Computed values

ordered Hf0.25Zr0.25Ti0.5S2 in P3m1 by rVV10 (remark: doubtful: the gap is so narrow that the bands may be inverted) → hole mass (harmonic mean over directions) 0.663 m_e